NiIr3 in Imm2; r2SCAN; bulk modulus 323 GPa